First-principles data

Task: estimate the HSE06 result for orthorhombic Mg2CoRhSi [Pmc2_1, #26] (remark: doubtful: it includes the strain energy of another functional's geometry).
Answer: energy of mixing from Mg2Co2Si and Mg2Rh2Si in the P4/mbm structure -0.136 meV/atom